Relaxed structures from a DFT study of an O vacancy near the interface of amorphous Al2O3 on SnO(001)

They can include metastable forms and reference structures, such as a clean host or a free molecule. Learned potentials proposed many of the starting structures, and made any amorphous part.

A periodic cell (Al50O122Sn48), relaxed in HSE06+D3(BJ):
220
Lattice="10.7281 0 0 0 10.7281 0 0 0 28.4067" pbc="T T T"
Sn 1.645 2.009 1.745
Sn 4.57 4.602 1.73
Sn 7.202 7.369 1.718
Sn 9.681 10.065 1.718
Sn 7.017 1.975 1.754
Sn 9.867 4.816 1.806
Sn 1.867 7.423 1.872
Sn 4.244 9.989 1.886
O 8.458 3.396 2.808
O 5.706 8.608 2.789
O 0.343 8.742 2.803
O 5.565 0.579 2.896
O 0.215 0.698 2.892
O 3.125 3.306 2.859
O 6.08 5.928 2.874
O 3.368 6.011 2.851
O 2.872 0.632 2.985
O 8.245 0.716 2.984
O 0.42 3.397 3.006
O 0.722 6.066 2.957
O 8.38 8.748 2.962
O 5.789 3.258 3.058
O 3.033 8.667 3.189
Sn 9.721 2.042 4.046
Sn 9.755 7.26 3.979
Sn 4.331 1.949 4.081
Sn 1.886 4.639 4.062
Sn 7.192 4.586 4.09
Sn 4.557 7.292 4.074
Sn 1.543 10.045 4.098
Sn 7.007 10.032 4.054
Sn 1.732 1.901 6.52
Sn 7.099 1.919 6.528
Sn 4.575 4.583 6.529
Sn 9.944 4.596 6.522
Sn 1.805 7.27 6.503
Sn 7.195 7.294 6.525
Sn 4.348 9.945 6.521
Sn 9.71 9.928 6.499
O 0.298 0.552 7.621
O 5.665 0.566 7.624
O 3.186 3.235 7.599
O 8.548 3.255 7.598
O 3.264 5.911 7.637
O 8.625 5.94 7.632
O 0.375 8.604 7.59
O 5.745 8.614 7.606
O 2.979 0.555 7.7
O 8.337 0.581 7.699
O 0.497 3.241 7.736
O 0.586 5.926 7.7
O 5.948 5.932 7.684
O 3.062 8.594 7.742
O 5.864 3.247 7.756
O 8.431 8.62 7.763
Sn 4.42 1.893 8.802
Sn 9.784 1.89 8.783
Sn 1.898 4.576 8.795
Sn 7.26 4.593 8.797
Sn 4.504 7.262 8.793
Sn 9.875 7.267 8.804
Sn 1.668 9.935 8.793
Sn 7.035 9.959 8.805
Sn 1.773 1.797 11.247
Sn 9.957 4.448 11.232
Sn 7.111 1.835 11.309
Sn 4.639 4.518 11.268
Sn 1.917 7.207 11.272
Sn 7.161 7.235 11.291
Sn 4.369 9.887 11.335
Sn 9.717 9.91 11.277
O 3.243 3.146 12.287
O 8.676 5.846 12.336
O 0.381 8.515 12.342
O 0.302 0.492 12.35
O 5.671 0.513 12.441
O 8.586 3.16 12.361
O 0.629 5.849 12.407
O 3.309 5.847 12.374
O 5.776 8.57 12.415
O 2.983 0.49 12.495
O 8.338 0.46 12.471
O 0.545 3.153 12.46
O 5.902 3.195 12.547
O 5.999 5.87 12.463
O 3.078 8.528 12.577
O 8.462 8.492 12.593
Sn 9.915 7.152 13.348
Sn 1.968 4.456 13.498
Sn 9.837 1.845 13.594
Sn 4.426 1.86 13.618
Sn 7.293 4.514 13.6
Sn 1.674 9.898 13.622
Sn 7.041 9.902 13.627
Sn 4.526 7.181 13.65
O 10.5 4.565 15.642
Al 10.418 6.525 15.885
O 1.524 6.266 16.063
O 3.094 8.809 16.426
Al 1.382 4.544 16.544
O 0.113 8.204 16.665
O 8.961 6.064 16.924
O 2.593 3.477 17.017
Al 1.889 7.728 16.953
Al 9.556 4.396 17.124
O 8.9 0.053 17.319
O 0.567 1.621 17.326
O 8.657 2.985 17.605
Al 9.883 9.299 17.646
Al 3.879 9.79 17.591
O 5.832 4.044 17.685
Al 2.193 2.008 17.814
O 3.392 0.705 17.895
Al 9.707 1.527 17.9
O 8.325 8.549 17.971
O 5.668 9.415 17.98
O 0.307 4.727 18.068
Al 7.35 10.223 18.193
Al 6.981 2.988 18.395
Al 8.377 6.858 18.386
O 4.388 6.7 18.495
O 6.727 1.244 18.71
O 1.745 7.121 18.652
O 6.776 6.645 18.915
Al 5.754 5.154 19.024
Al 5.555 7.913 18.978
O 3.075 9.327 19.11
O 10.721 9.441 19.212
Al 0.516 5.937 19.376
O 9.6 1.24 19.618
O 9.476 6.208 19.591
O 2.223 1.96 19.676
Al 3.251 6.18 19.696
Al 3.03 0.291 19.817
O 7.092 4.093 19.817
Al 1.597 8.592 19.929
O 7.691 10.125 19.975
O 1.908 5.035 20.196
O 4.577 5.158 20.428
Al 6.437 0.787 20.473
Al 9.553 10.094 20.454
O 4.574 0.604 20.649
O 5.698 8.406 20.703
Al 2.11 3.324 20.802
O 0.561 7.296 20.777
O 3.008 7.372 21.034
Al 9.998 2.031 21.087
O 1.904 10.012 21.081
O 8.951 8.483 21.31
O 6.26 2.302 21.429
Al 9.426 6.699 21.363
Al 7.239 9.018 21.529
O 0.582 3.078 21.579
Al 7.258 3.894 21.579
O 10.077 0.41 21.838
O 3.572 3.182 21.797
O 8.86 3.161 21.822
O 7.882 5.817 21.901
Al 4.473 7.933 21.907
Al 4.635 1.811 21.961
Al 1.5 6.441 22.068
O 6.859 10.688 22.103
Al 4.352 4.855 22.215
O 10.594 5.603 22.337
O 5 6.501 22.721
Al 2.108 9.489 22.733
Al 10.12 3.922 22.906
O 2.643 5.301 22.894
O 6.021 4.331 23.001
O 3.868 9.225 22.956
Al 6.739 6.36 23.132
O 6.913 8.248 23.088
O 1.508 7.855 23.221
O 4.402 1.089 23.546
Al 7.383 0.622 23.609
Al 10.509 0.582 23.556
O 1.375 10.621 23.827
O 10.508 2.31 23.901
O 7.299 2.278 24.12
O 8.943 10.691 24.108
O 9.132 4.41 24.325
Al 4.678 9.987 24.343
O 4.006 3.678 24.638
Al 2.671 4.833 24.619
Al 5.87 3.357 24.665
O 7.15 6.637 24.834
O 6.42 10.405 24.817
Al 1.471 7.448 24.924
Al 6.941 8.445 24.889
Al 3.743 1.835 25.079
O 1.088 4.307 25.183
O 5.147 8.417 25.246
Al 8.398 3.004 25.403
O 2.911 6.44 25.403
O 10.694 6.724 25.446
Al 0.499 2.556 25.541
O 3.611 10.624 25.615
O 2.1 1.839 25.675
Al 10.103 5.033 25.68
Al 1.691 0.005 25.782
O 1.447 8.915 25.791
O 10.691 0.584 25.918
O 5.301 2.045 25.875
O 6.99 4.037 25.883
Al 9.088 10.602 25.889
O 8.486 8.861 26.008
Al 7.08 5.72 26.334
Al 4.338 7.219 26.292
Al 6.319 0.747 26.417
O 8.023 1.177 26.422
O 9.865 3.325 26.424
Al 9.619 7.555 26.65
O 8.791 5.981 26.834
O 5.574 6.25 26.993
O 3.432 8.25 27.42
Al 3.883 10.006 27.373
Al 1.613 8.697 27.578
O 5.516 10.524 27.584
O 2.133 10.416 27.661
O 10.705 8.147 27.867

A periodic cell (Al50O122Sn48, charge -1, net moment 1 μB), relaxed in HSE06+D3(BJ):
220
Lattice="10.7281 0 0 0 10.7281 0 0 0 28.4067" pbc="T T T"
Sn 7.147 7.421 1.745
Sn 6.953 2.027 1.788
Sn 1.571 2.088 1.776
Sn 4.505 4.673 1.762
Sn 9.786 4.87 1.847
Sn 9.626 10.118 1.756
Sn 1.824 7.499 1.9
Sn 4.196 10.062 1.915
O 8.376 3.429 2.839
O 5.657 8.668 2.796
O 0.305 8.805 2.831
O 5.508 0.639 2.93
O 0.157 0.763 2.913
O 3.045 3.387 2.881
O 6.032 5.979 2.895
O 0.676 6.125 2.943
O 3.319 6.104 2.863
O 2.816 0.706 2.982
O 8.191 0.746 2.993
O 0.341 3.459 3.04
O 8.335 8.781 2.986
O 5.71 3.315 3.074
O 2.994 8.754 3.195
Sn 9.709 7.305 4.016
Sn 4.259 2.017 4.116
Sn 9.653 2.093 4.088
Sn 7.115 4.627 4.138
Sn 1.809 4.709 4.098
Sn 4.505 7.365 4.108
Sn 1.494 10.121 4.129
Sn 6.957 10.08 4.092
Sn 1.699 1.934 6.522
Sn 7.069 1.934 6.527
Sn 4.552 4.607 6.533
Sn 9.921 4.613 6.529
Sn 1.791 7.298 6.507
Sn 7.182 7.307 6.53
Sn 9.684 9.946 6.503
Sn 4.326 9.969 6.521
O 0.266 0.579 7.617
O 5.634 0.584 7.632
O 3.155 3.267 7.596
O 8.516 3.266 7.595
O 3.246 5.943 7.638
O 8.608 5.952 7.642
O 0.359 8.631 7.592
O 5.73 8.631 7.598
O 2.946 0.586 7.689
O 8.307 0.591 7.694
O 0.466 3.266 7.747
O 5.93 5.947 7.684
O 0.57 5.951 7.694
O 3.046 8.624 7.749
O 5.833 3.264 7.75
O 8.415 8.633 7.765
Sn 4.386 1.918 8.81
Sn 9.749 1.907 8.795
Sn 1.872 4.604 8.809
Sn 7.233 4.604 8.81
Sn 4.488 7.288 8.802
Sn 9.858 7.287 8.816
Sn 1.645 9.966 8.799
Sn 7.009 9.975 8.813
Sn 1.81 1.774 11.193
Sn 7.153 1.794 11.247
Sn 9.992 4.41 11.188
Sn 4.667 4.48 11.216
Sn 1.951 7.165 11.22
Sn 7.202 7.187 11.233
Sn 9.766 9.875 11.216
Sn 4.415 9.852 11.261
O 0.346 0.461 12.313
O 3.271 3.12 12.27
O 8.618 3.119 12.327
O 3.339 5.81 12.344
O 8.711 5.8 12.314
O 0.417 8.487 12.313
O 8.384 0.42 12.426
O 3.028 0.461 12.438
O 5.716 0.471 12.396
O 0.578 3.125 12.434
O 0.665 5.823 12.393
O 6.03 5.833 12.429
O 5.815 8.53 12.36
O 5.933 3.152 12.495
O 3.118 8.496 12.519
O 8.496 8.448 12.552
Sn 9.947 7.121 13.309
Sn 9.868 1.8 13.546
Sn 2 4.425 13.464
Sn 4.468 1.814 13.563
Sn 7.321 4.468 13.552
Sn 4.567 7.152 13.59
Sn 1.721 9.867 13.56
Sn 7.08 9.859 13.57
O 10.513 4.549 15.638
Al 10.427 6.512 15.857
O 1.533 6.255 16.062
O 3.106 8.795 16.448
Al 1.401 4.529 16.518
O 0.121 8.191 16.667
O 8.976 6.053 16.922
Al 1.893 7.715 16.947
O 2.603 3.469 17.033
Al 9.575 4.385 17.119
O 8.912 0.045 17.332
O 0.584 1.598 17.346
O 8.674 2.978 17.618
Al 9.898 9.289 17.646
Al 3.892 9.779 17.601
O 5.843 4.033 17.699
Al 2.207 1.998 17.823
O 3.407 0.694 17.913
Al 9.721 1.518 17.91
O 8.339 8.539 17.978
O 5.684 9.407 17.992
O 0.324 4.713 18.065
Al 7.365 10.213 18.199
Al 6.998 2.98 18.402
Al 8.394 6.846 18.381
O 4.41 6.685 18.508
O 6.742 1.236 18.721
O 1.762 7.111 18.655
O 6.796 6.635 18.923
Al 5.767 5.147 19.033
Al 5.573 7.903 18.984
O 3.098 9.315 19.128
O 0.008 9.43 19.216
Al 0.531 5.923 19.367
O 9.614 1.228 19.629
O 9.492 6.199 19.592
O 2.237 1.949 19.688
Al 3.263 6.17 19.701
Al 3.045 0.281 19.824
O 7.105 4.083 19.827
Al 1.611 8.581 19.932
O 7.706 10.115 19.982
O 1.921 5.025 20.201
O 4.589 5.146 20.437
Al 6.45 0.778 20.481
Al 9.569 10.085 20.459
O 4.588 0.594 20.66
O 5.713 8.396 20.71
Al 2.123 3.315 20.808
O 0.576 7.285 20.781
O 3.022 7.359 21.043
Al 10.013 2.018 21.099
O 1.913 9.999 21.088
O 8.966 8.473 21.315
O 6.271 2.292 21.438
Al 9.443 6.689 21.363
Al 7.255 9.009 21.535
O 0.595 3.069 21.585
Al 7.271 3.883 21.587
O 10.092 0.397 21.849
O 8.873 3.149 21.828
O 3.584 3.172 21.805
O 7.897 5.807 21.905
Al 4.486 7.925 21.914
Al 4.646 1.8 21.971
Al 1.512 6.431 22.074
O 6.873 10.678 22.108
Al 4.364 4.846 22.222
O 10.606 5.592 22.342
O 5.014 6.492 22.725
Al 2.119 9.476 22.741
Al 10.133 3.912 22.913
O 2.656 5.292 22.901
O 6.033 4.322 23.007
O 3.88 9.216 22.963
Al 6.752 6.349 23.135
O 6.927 8.237 23.091
O 1.52 7.843 23.23
Al 7.392 0.61 23.617
Al 10.523 0.568 23.571
O 4.41 1.079 23.555
O 1.39 10.607 23.835
O 10.522 2.299 23.903
O 7.308 2.268 24.122
O 8.951 10.68 24.113
O 9.141 4.397 24.328
Al 4.682 9.974 24.361
O 4.016 3.667 24.645
Al 2.682 4.824 24.628
Al 5.879 3.346 24.672
O 7.16 6.625 24.837
O 6.427 10.393 24.821
Al 1.479 7.44 24.937
Al 6.948 8.433 24.893
Al 3.753 1.819 25.092
O 1.096 4.298 25.185
O 5.154 8.401 25.245
Al 8.406 2.989 25.41
O 2.919 6.431 25.413
O 10.699 6.714 25.444
Al 0.51 2.547 25.545
O 3.625 10.619 25.633
O 2.109 1.829 25.681
Al 10.108 5.024 25.685
O 1.465 8.903 25.807
Al 1.705 10.719 25.802
O 10.7 0.571 25.91
O 5.314 2.034 25.882
O 7 4.026 25.885
Al 9.097 10.588 25.895
O 8.488 8.849 26.005
Al 7.087 5.708 26.338
Al 4.343 7.217 26.306
Al 6.329 0.735 26.427
O 8.034 1.17 26.418
O 9.875 3.312 26.424
Al 9.62 7.544 26.651
O 8.798 5.968 26.83
O 5.578 6.236 26.987
O 3.445 8.248 27.435
Al 3.89 10.006 27.419
Al 1.617 8.688 27.61
O 5.537 10.501 27.583
O 2.132 10.414 27.665
O 10.696 8.151 27.856

A periodic cell (Al100O245Sn96, charge +2), relaxed in HSE06+D3(BJ):
441
Lattice="10.7281 10.7281 0 -10.7281 10.7281 0 0 0 28.4067" pbc="T T T"
Sn 7.011 7.442 1.527
Sn -0.584 15.297 1.546
Sn -0.97 10.058 1.636
Sn 1.837 2.004 1.698
Sn -0.731 4.656 1.679
Sn -3.607 7.321 1.695
Sn 9.8 10.065 1.687
Sn -3.678 12.581 1.663
Sn 1.906 12.636 1.705
Sn 7.187 12.58 1.694
Sn -6.086 15.304 1.682
Sn 4.564 15.264 1.701
Sn 1.851 7.404 1.833
Sn -6.399 9.884 1.855
Sn 4.294 9.993 1.859
Sn 1.751 18.123 1.871
O -2.09 3.244 2.75
O 5.664 8.544 2.748
O -4.438 16.564 2.698
O 0.394 0.722 2.776
O -2.124 5.99 2.796
O 3.404 5.998 2.786
O 0.359 8.758 2.794
O -5.007 11.24 2.783
O 0.382 11.434 2.785
O 0.667 14.108 2.79
O -2.017 14.364 2.793
O 3.06 16.685 2.826
O 0.205 16.86 2.805
O 3.281 3.295 2.918
O -4.877 5.869 2.86
O 0.647 6.071 2.918
O 8.388 8.387 2.884
O -5.015 8.557 2.923
O -2.314 8.74 2.867
O 5.73 11.222 2.863
O -7.682 11.344 2.943
O -2.348 11.524 2.949
O 5.963 13.903 2.896
O 0.581 3.381 2.968
O 8.422 11.222 2.971
O -4.775 13.896 3.018
O 3.32 14.004 3.007
O 0.354 19.535 2.986
O 3.04 11.343 3.06
O -7.71 8.631 3.167
O 3.015 8.642 3.185
Sn -0.84 2 4.006
Sn -3.452 4.578 3.952
Sn 1.945 4.649 4.04
Sn -0.894 7.369 3.97
Sn 7.101 9.915 4.026
Sn -3.626 10.006 4.026
Sn -0.884 12.776 3.957
Sn -3.513 15.235 4.041
Sn -6.256 7.215 4.082
Sn 4.465 7.316 4.085
Sn -9.018 10.114 4.122
Sn 1.61 10.07 4.104
Sn -6.263 12.627 4.07
Sn 4.568 12.636 4.108
Sn 1.957 15.283 4.065
Sn -0.846 18.195 4.104
Sn 1.832 1.914 6.539
Sn -0.752 4.578 6.518
Sn -3.531 7.237 6.522
Sn 1.846 7.271 6.543
Sn -6.304 9.904 6.537
Sn -0.957 9.948 6.528
Sn 7.2 12.584 6.527
Sn 4.6 15.264 6.542
Sn 7.199 7.228 6.572
Sn 4.416 9.9 6.569
Sn 9.775 9.927 6.575
Sn -3.533 12.605 6.561
Sn 1.833 12.634 6.559
Sn -6.108 15.269 6.569
Sn -0.757 15.309 6.561
Sn 1.821 17.99 6.567
O 0.402 0.568 7.603
O -2.102 3.212 7.597
O -2.104 5.905 7.61
O 3.269 5.905 7.612
O -4.955 8.551 7.63
O 0.401 8.614 7.611
O -4.957 11.238 7.614
O 5.772 11.231 7.621
O 0.403 11.301 7.606
O -2.106 13.943 7.645
O 3.249 16.632 7.606
O 0.57 3.253 7.723
O -4.788 5.865 7.682
O 0.589 5.933 7.688
O -7.638 8.578 7.743
O -2.274 8.582 7.706
O 5.765 8.553 7.663
O -7.643 11.265 7.682
O -2.284 11.268 7.73
O 3.084 11.261 7.705
O 8.452 11.256 7.726
O 3.261 13.946 7.673
O 5.944 13.912 7.704
O -7.467 13.951 7.662
O 0.579 13.973 7.742
O -4.784 16.589 7.737
O -2.105 16.633 7.675
O 0.584 16.661 7.738
O 0.401 19.338 7.661
O 3.089 8.579 7.771
O 8.46 8.583 7.756
O -4.788 13.914 7.753
Sn -0.849 1.891 8.804
Sn -3.433 4.541 8.794
Sn 1.925 4.581 8.816
Sn -6.206 7.216 8.812
Sn 4.516 7.216 8.843
Sn -0.847 7.252 8.799
Sn -8.982 9.944 8.819
Sn -3.628 9.905 8.82
Sn 1.725 9.936 8.82
Sn 7.097 9.912 8.842
Sn -6.216 12.575 8.828
Sn -0.849 12.607 8.823
Sn 4.525 12.583 8.826
Sn 1.931 15.302 8.836
Sn -3.431 15.268 8.85
Sn -0.847 17.974 8.857
Sn -0.723 4.437 11.257
Sn -3.557 7.192 11.317
Sn 1.937 7.203 11.304
Sn 7.169 7.192 11.327
Sn -0.96 9.905 11.3
Sn 9.77 9.907 11.304
Sn -8.88 12.52 11.281
Sn -3.544 12.525 11.348
Sn 1.851 12.518 11.285
Sn 7.186 12.527 11.343
Sn -6.043 15.214 11.312
Sn -0.723 15.163 11.266
Sn 4.686 15.215 11.305
Sn 1.939 17.932 11.305
Sn -6.316 9.854 11.375
Sn 4.409 9.856 11.381
O 0.374 0.501 12.347
O -2.034 5.822 12.339
O 0.374 11.225 12.345
O -7.415 13.859 12.348
O 3.317 13.86 12.346
O -2.035 16.549 12.348
O -2.071 3.135 12.382
O 0.645 5.85 12.422
O 3.328 5.836 12.373
O -4.938 8.52 12.449
O 0.393 8.517 12.369
O -2.071 13.861 12.389
O 0.647 16.579 12.424
O 3.331 16.565 12.369
O 0.396 19.248 12.374
O 0.614 3.156 12.466
O -4.709 5.82 12.501
O 5.788 8.522 12.457
O -7.674 11.201 12.521
O -4.986 11.195 12.457
O -2.316 11.158 12.515
O 3.054 11.202 12.532
O 5.743 11.198 12.456
O 8.412 11.16 12.514
O 0.617 13.881 12.47
O -4.711 16.548 12.51
O -7.633 8.513 12.612
O -2.257 8.463 12.571
O 3.091 8.513 12.613
O -4.754 13.873 12.564
O 5.976 13.875 12.558
O -2.255 19.193 12.575
Sn -0.804 7.141 13.361
Sn -0.802 17.871 13.363
Sn 2.006 4.457 13.529
Sn 2.011 15.185 13.529
Sn -0.816 1.836 13.623
Sn -3.385 4.479 13.629
Sn -0.815 12.558 13.625
Sn -3.386 15.205 13.636
Sn -6.188 7.15 13.688
Sn 4.535 7.151 13.693
Sn -9.011 9.896 13.66
Sn -3.638 9.859 13.654
Sn 1.712 9.893 13.661
Sn 7.09 9.864 13.655
Sn -6.228 12.553 13.657
Sn 4.505 12.558 13.657
O -0.238 4.564 15.642
O -0.237 15.291 15.641
Al -0.322 6.523 15.899
Al -0.321 17.251 15.9
O 1.51 6.264 16.07
O 1.512 16.992 16.071
O -7.652 8.809 16.416
O 3.075 8.809 16.417
Al 1.364 4.545 16.563
Al 1.365 15.273 16.563
O 0.095 8.205 16.662
O 0.097 18.932 16.662
O -1.787 6.062 16.921
O -1.786 16.789 16.92
O 2.576 3.475 17.016
Al 1.873 7.729 16.959
O 2.577 14.202 17.016
Al 1.875 18.456 16.959
Al -1.194 4.391 17.12
Al -1.193 15.118 17.12
O 0.541 1.628 17.314
O -1.854 10.778 17.308
O 8.874 10.778 17.308
O 0.541 12.356 17.315
O -2.099 2.983 17.59
Al -0.871 9.296 17.641
Al -6.874 9.791 17.589
Al 3.854 9.79 17.589
O -2.099 13.71 17.59
Al -0.87 20.024 17.641
O -4.922 14.772 17.672
O 5.806 14.773 17.674
Al -8.561 12.735 17.812
Al 2.167 12.735 17.813
Al -1.048 1.525 17.886
O -7.363 11.433 17.892
O 3.365 11.432 17.892
Al -1.048 12.253 17.887
O -2.429 8.546 17.967
O 8.3 8.546 17.965
O -5.087 9.414 17.977
O 5.641 9.413 17.975
O 0.282 4.725 18.072
O 0.283 15.453 18.072
Al -3.405 10.222 18.188
Al 7.323 10.222 18.186
Al -2.379 6.855 18.382
Al -3.775 13.714 18.384
Al 6.954 13.714 18.384
Al -2.378 17.583 18.381
O -6.37 6.701 18.49
O 4.357 6.7 18.49
O 1.717 7.118 18.654
O -4.029 11.97 18.703
O 6.699 11.97 18.702
O 1.718 17.846 18.654
O -3.98 6.641 18.908
O -3.98 17.369 18.905
Al -5.002 5.152 19.016
Al -5.2 7.911 18.973
Al 5.529 7.91 18.971
Al -5.004 15.879 19.014
O -7.687 9.326 19.103
O 3.041 9.326 19.104
O -0.036 9.44 19.208
O -0.035 20.17 19.207
Al 0.486 5.938 19.379
Al 0.486 16.666 19.378
O -1.16 1.243 19.603
O -1.282 6.206 19.591
O -1.158 11.969 19.604
O -1.281 16.934 19.589
Al 3.222 6.18 19.693
O -8.536 12.687 19.674
O 2.193 12.687 19.674
Al 3.223 16.908 19.693
O -3.664 4.089 19.809
Al -7.728 11.019 19.812
Al 3.001 11.019 19.812
O -3.666 14.817 19.808
Al 1.564 8.594 19.926
Al 1.565 19.322 19.926
O -3.066 10.124 19.971
O 7.662 10.125 19.969
O 1.878 5.037 20.202
O 1.878 15.765 20.203
O 4.55 5.158 20.423
Al -1.209 10.092 20.445
Al 9.521 10.094 20.443
O 4.551 15.887 20.425
Al -4.32 11.515 20.466
Al 6.409 11.516 20.465
O -6.182 11.331 20.645
O 4.546 11.332 20.645
O -5.058 8.402 20.7
O 5.67 8.403 20.698
Al 2.08 3.323 20.801
O 0.53 7.298 20.776
Al 2.081 14.051 20.801
O 0.53 18.026 20.775
O 2.978 7.37 21.033
O 2.979 18.098 21.033
Al -0.763 2.039 21.068
O -8.853 10.013 21.078
O 1.873 10.013 21.078
Al -0.762 12.764 21.069
O -1.808 8.484 21.309
O -1.806 19.214 21.307
Al -1.33 6.701 21.361
O -4.494 13.028 21.428
O 6.234 13.029 21.427
Al -1.33 17.43 21.359
Al -3.519 9.016 21.526
Al 7.211 9.018 21.522
O 0.552 3.075 21.58
Al -3.499 3.896 21.571
O 0.552 13.801 21.58
Al -3.5 14.623 21.569
O -1.898 3.161 21.821
O -0.688 11.143 21.825
O 10.043 11.145 21.822
O -7.185 13.91 21.797
O -1.898 13.888 21.818
O 3.543 13.911 21.798
O -2.875 5.817 21.901
Al -6.284 7.929 21.902
Al 4.444 7.93 21.899
O -2.874 16.545 21.899
Al -6.121 12.539 21.954
Al 4.608 12.54 21.953
Al 1.473 6.438 22.06
O -3.9 10.686 22.101
O 6.83 10.687 22.099
Al 1.474 17.166 22.059
Al 4.323 4.856 22.209
Al 4.324 15.584 22.21
O -0.162 5.604 22.339
O -0.162 16.331 22.336
O -5.756 6.501 22.724
O 4.972 6.502 22.72
Al -8.648 9.489 22.727
Al 2.078 9.487 22.727
Al -0.637 3.924 22.9
O 2.615 5.302 22.895
Al -0.637 14.651 22.895
O 2.615 16.03 22.895
O -6.889 9.221 22.954
O 3.838 9.222 22.951
O -4.734 15.058 23
O 5.994 15.058 23.003
Al -4.018 6.36 23.13
O 6.884 8.249 23.085
O -3.846 8.25 23.09
Al -4.018 17.089 23.125
O 1.479 7.854 23.218
O 1.48 18.585 23.214
Al -0.245 0.591 23.525
Al -0.25 11.316 23.53
O -6.351 11.816 23.543
O 4.378 11.817 23.542
Al -3.367 11.352 23.6
Al 7.364 11.354 23.598
O -9.387 10.623 23.824
O 1.337 10.619 23.825
O -0.251 2.31 23.91
O -0.254 13.037 23.907
O -1.807 10.697 24.109
O 8.926 10.7 24.104
O -3.452 13.004 24.126
O 7.277 13.005 24.126
O -1.617 4.415 24.33
Al -6.073 9.993 24.327
Al 4.656 9.996 24.321
O -1.619 15.14 24.325
Al 2.645 4.832 24.616
O -6.747 14.408 24.639
O 3.981 14.406 24.642
Al 2.645 15.56 24.615
Al -4.882 14.088 24.657
Al 5.847 14.087 24.662
O -3.606 6.64 24.837
O -4.332 10.407 24.816
O 6.399 10.407 24.811
O -3.611 17.369 24.834
Al 1.446 7.445 24.916
Al -3.813 8.447 24.887
Al 6.916 8.45 24.881
Al 1.447 18.177 24.911
Al -7.011 12.573 25.07
Al 3.717 12.572 25.07
O 1.066 4.307 25.196
O 1.065 15.033 25.193
O -5.606 8.427 25.267
O 5.122 8.427 25.255
Al -2.351 3.011 25.397
O 2.888 6.441 25.404
Al -2.352 13.741 25.394
O 2.883 17.169 25.402
O -0.057 17.454 25.443
Al 0.473 2.554 25.545
O -0.053 6.725 25.464
Al 0.472 13.281 25.54
O -7.146 10.617 25.603
O 3.579 10.618 25.597
Al -0.643 5.032 25.682
O -8.651 12.565 25.672
O 2.075 12.564 25.671
Al -0.641 15.762 25.67
O 1.417 8.915 25.786
Al -9.066 10.74 25.763
Al 1.658 10.737 25.76
O 1.422 19.648 25.781
O -3.761 4.036 25.886
Al -1.663 10.608 25.886
Al 9.069 10.608 25.88
O -0.06 11.316 25.949
O -5.455 12.775 25.872
O 5.273 12.769 25.875
O -3.764 14.768 25.882
O -0.057 0.586 25.954
O -2.261 8.865 26.016
O 8.467 8.865 26.008
Al -3.674 5.72 26.332
Al -6.416 7.207 26.287
Al 4.317 7.214 26.282
Al -3.671 16.45 26.327
O -0.889 3.327 26.432
Al -4.437 11.475 26.402
Al 6.295 11.47 26.405
O -2.733 11.899 26.436
O 7.998 11.897 26.432
O -0.888 14.056 26.43
Al -1.133 18.286 26.638
Al -1.133 7.559 26.655
O -1.963 16.716 26.841
O -1.966 5.989 26.852
O -5.186 6.236 26.998
O 5.554 6.256 27.011
Al -6.864 9.989 27.331
Al 3.86 9.998 27.321
O -7.329 8.233 27.427
O 3.41 8.244 27.421
Al 1.593 8.698 27.556
O 5.482 10.53 27.588
O -5.25 10.552 27.596
Al 1.59 19.429 27.553
O -8.602 10.408 27.676
O 2.12 10.409 27.666
O -0.043 8.15 27.887
O -0.038 18.863 27.865
